Simulation summary

Experiment gives Cu3N (Pm-3m) a formation enthalpy of 75 kJ/mol (298 K). When tricopper nitride (P6322) is calculated with DFT-PBEsol, the E_f is 0.38 eV per atom.